[PBEsol on r2SCAN geometries] RhAl [Pm-3m], Nb on Rh's site: magnetic moment of Nb = 0 μB